Simulation summary

Q: What does PBEsol give for PaGe [Fm-3m]?
A: The rigidity modulus is 51 GPa and the modulus of elasticity is 134 GPa.

Task: estimate the r2SCAN result for hexagonal Ag<sub>2</sub>V<sub>2</sub>Te<sub>3</sub> [P6<sub>3</sub>/mmc].
Answer: rigidity modulus 30 GPa and modulus of elasticity 78 GPa

Task: estimate the r²SCAN+rVV10 result for cubic Ag<sub>3</sub>NbSe<sub>4</sub> [P-43m].
Answer: rigidity modulus 10 GPa and modulus of elasticity 27 GPa

Q: What does r²SCAN+rVV10 give for Hg2CdZnS4 [I-4]?
A: The rigidity modulus is 18 GPa and the modulus of elasticity is 50 GPa.

Task: estimate the r2SCAN result for inverse perovskite Sr<sub>3</sub>GeO [Pnma].
Answer: rigidity modulus 36 GPa and modulus of elasticity 86 GPa

Q: What does r2SCAN give for orthorhombic Ba<sub>11</sub>InSb<sub>3</sub>As<sub>6</sub> [Iba2]?
A: The rigidity modulus is 17 GPa and the modulus of elasticity is 43 GPa.

Task: estimate the r²SCAN+U result for NiCr2O7 [Cmcm].
Answer: rigidity modulus 13 GPa and modulus of elasticity 30 GPa

Task: estimate the r2SCAN result for cubic SrCu<sub>3</sub>O<sub>4</sub> [Pm-3n].
Answer: rigidity modulus 78 GPa and modulus of elasticity 200 GPa